Ti$_4$Mn$_5$NiSi$_2$ (space group Amm2) | r²SCAN | shear modulus μ: 109 GPa | Young's modulus (Y): 248 GPa
Mn$_5$Os$_2$Ga (space group P$\bar{4}$m2) | r²SCAN with spin-orbit coupling in second variation | orbital magnetic moment of the most magnetic atom (r2SCAN): 0.048 Bohr magnetons
CoPdGa (space group Pnma) | r²SCAN | bulk modulus K: 153 GPa
monoclinic MoO$_2$ (space group P2$_1$/c) | r²SCAN | mass density: 6.47 g cm⁻³ | E$_{compound}$ − E$_{competing}$ phases: -56 meV per atom | energy of cohesion: 5.88 eV/atom | N(E$_F$): 0.16 per eV per atom [experiment: density = 6.34 g/cm³ (monoclinic), cohesive energy = 6 eV per atom (heat of atomization of crystalline solid)]
FeSc2GaO6 (space group Pna21) | r²SCAN+U | theoretical energy gap: 2.53 eV
Sn2GeO6 (space group P212121) | r²SCAN+rVV10 | total magnetic moment per atom: 0.00 μB per atom
LaNi$_3$Au$_2$ (space group P6/mmm) | GGA-PBEsol | shear modulus μ: 61 GPa | Young's modulus (Y): 160 GPa
MoCu$_6$ (space group P3) | r²SCAN | E$_f$: 0.05 eV/atom
KAlBi (space group I41/amd) | r²SCAN | total magnetic moment per atom: 0.00 μB per atom
AuSn2SiAs3 (space group Pc) | r²SCAN | mass density: 6.71 g cm⁻³ | E$_{compound}$ − E$_{competing}$ phases: 74 meV per atom | energy of cohesion: 3.36 eV/atom | N(E$_F$): 0.24 per eV per atom
Lu$_2$VMnC$_3$ (space group Cm) | GGA-PBEsol | volume: 12.5 Å^3/atom
CrMn2SiC (space group Cmcm) | GGA-PBEsol | bulk modulus K: 247 GPa
GaReI$_6$ (space group P$\bar{1}$) | r²SCAN+rVV10 | E$_f$: -0.30 eV/atom
ordered Ba$_{0.4}$Ca$_{0.6}$O (space group P2$_1$/m) | r²SCAN | total magnetic moment per atom: 0.00 μB per atom
MnRhZrO$_5$ (space group P2$_1$/c) | r²SCAN+U (remark: the magnetic order is undecided) | largest local moment: 3.56 Bohr magnetons | volume magnetization μ$_{0M}$: 0.00 T | E(lowest non-FM order) − E(FM): -7 meV per magnetic atom
MgBe$_2$H$_6$ (space group P2$_1$/c) | HSE | theoretical minimum direct band gap: 5.91 eV
TaNb$_7$Mn$_{16}$Sn$_8$ (space group I4mm) | r²SCAN | shear modulus μ: 47 GPa | Young's modulus (Y): 122 GPa
CaMoO3 (space group Pnma) | r²SCAN+U | total magnetic moment per atom: 0.00 μB per atom
Zr$_4$TaWTc$_4$C$_5$ (space group Pma2) | GGA-PBEsol | bulk modulus K: 270 GPa
PaBN (space group Cmcm) | r²SCAN | bulk modulus K: 238 GPa
ScAsO$_4$ (space group P2/c) | r²SCAN | mass density: 4.94 g cm⁻³ | E$_{compound}$ − E$_{competing}$ phases: 92 meV per atom | energy of cohesion: 5.42 eV/atom
GaSn2Sb (space group I-42m) | r²SCAN+rVV10 | volume: 31.6 Å^3/atom
ordered Zr$_{0.25}$Ti$_{0.75}$Mn$_2$ (space group P3m1) | r²SCAN | E$_f$: -0.14 eV/atom
Mg3Ti3O8 (space group C2/m) | r²SCAN+U | mass density: 3.85 g cm⁻³ | E$_{compound}$ − E$_{competing}$ phases: 147 meV per atom
AlNb3O6 (space group P-1) | r²SCAN | E$_f$: -2.67 eV/atom
Tb$_2$FeNiC$_2$ (space group P4$_2$/mnm) | r²SCAN | E$_f$: -0.40 eV/atom
SrCoMnN$_2$ (space group Cmcm) | r²SCAN | mass density: 5.84 g cm⁻³ | E$_{compound}$ − E$_{competing}$ phases: 107 meV per atom | energy of cohesion: 4.43 eV/atom | N(E$_F$): 0.39 per eV per atom
MoCu3 (space group P3) | r²SCAN | total magnetic moment per atom: 0.00 μB per atom
LiAgF$_4$ (space group C2/c), (010) surface plane | r²SCAN | γ$_{surf}$: 0.23 J m⁻²
Cu$_6$Sn (space group P312) | r²SCAN | volume: 13.6 Å^3/atom
Na$_2$BeSiO$_4$ (space group I$\bar{4}$), (112) surface plane | r²SCAN | γ$_{surf}$: 0.88 J m⁻²
Ca$_2$OCl$_2$ (space group R$\bar{3}$m) | r²SCAN+rVV10 | mass density: 2.67 g cm⁻³ | E$_{compound}$ − E$_{competing}$ phases: 169 meV per atom | energy of cohesion: 4.83 eV/atom